Simulation summary

[r2SCAN+D4] Sb2S3 (R-3m): net magnetic moment μ = 0.0 μB per atom
[r2SCAN] BaIn4P (Cmmm): net magnetic moment μ = 0.0 μB per atom
[r2SCAN] Ca6Ga7Nb3O24 (R-3c): net magnetic moment μ = 0.0 μB per atom
[r2SCAN] CdIn2S4 (P-3m1): net magnetic moment μ = 0.0 μB per atom
[r2SCAN] Na4Mg4Bi3Sb (Pmc2_1): net magnetic moment μ = 0.0 μB per atom
[r2SCAN] YbMgGe (Pnma): net magnetic moment μ = 0.0 μB per atom
[r2SCAN] Co2GeO6 (C2/m): net magnetic moment μ = 0.0 μB per atom
[r2SCAN] NaAsTe2 (R-3m): net magnetic moment μ = 0.0 μB per atom
[r2SCAN] SrPbLaF7 (Imm2): net magnetic moment μ = 0.0 μB per atom
[HSE06] LiSrN (P4_2/mmc): net magnetic moment μ = 0.0 μB per atom
[r2SCAN] altaite (PbTe): net magnetic moment μ = 0.0 μB per atom
[PBE] CaSn2Bi (P4/mmm): net magnetic moment μ = 0.0 μB per atom